First-principles data

Formula  Case  Method  Remark  Segregation energy from its most stable site in bulk Ru (negative if bound) [eV]
F diffusion along the symmetric tilt grain boundary of hcp Ru with boundary plane (11-22) and tilt axis [1-100]  -  DFT (PBEsol)  the same calculation in r2SCAN missed its lab check  -0.99
interphase-boundary diffusion of S along coincidence-matched Ru(0001)/Ti-terminated TiN(111)  matched at 16:13 surface cells, rotated by 13.9°, TiN strained by 0.3% and 0.3%  DFT (PBEsol)  the same calculation in r2SCAN missed its lab check; an idealized interface  -1.88